Task: estimate the r²SCAN+rVV10 on rescaled rev-vdW-DF2 geometries result for interstitial H in the Ir(100) subsurface (1.7 H atoms/nm², most stable site up to 2.15 Å deep) (remark: the same calculation in rev-vdW-DF2 missed its lab check on pure metals; the real surface reconstructs, unlike this one; reference state: not fully relaxed).
Answer: energy relative to H on the surface 1.86 eV